Computed values

Formula; Space group; System; Theory; Result
aluminum molybdenum oxide Al4Mo2O9; C2/m; -; r²SCAN+U; volume 10.7 Å³ per atom
SiB2O5; Pna21; -; r²SCAN; formation energy -2.68 eV per atom
hafnium zirconium nitride Hf4ZrN5; I4/m; -; r²SCAN; magnetic moment 0.00 μB per atom
lutetium copper molybdenum oxide LuCuMo2O8; I-4; -; r²SCAN; "density 6.63 g/cm³; cohesive energy 5.81 eV/atom"
LuAlTeS2; R-3m; -; HSE06+D3; "calculated least direct gap 2.89 eV; density 5.11 g/cm³"
PdCu6; R-3m; -; r²SCAN; "density 9.62 g/cm³; energy above competing phases 44 meV/atom; cohesive energy 3.93 eV/atom; states at Fermi level 0.29 per eV per atom"
CNS2F5; P-1; (010) surface plane; r²SCAN+rVV10; surface energy 0.10 J/m²
Sc2Hf14Ga5C10Br; P63/mmc; -; r²SCAN; magnetic moment 0.00 μB per atom